Simulation summary

[one-shot HSE06 on r²SCAN+rVV10 orbitals and geometries] free-standing (-111) slab of monoclinic (P21/c) HfO2 with 5 cation layers, with 6 H2O taken up on each face per 44 Å² cell (remark: not checked against measurements; some molecules are loosely bound and turn easily; sensitive to the arrangement of H): Δ(E_vac − E_VBM) relative to the bare film (bulk VBM, mean of the two faces) = -1.73 eV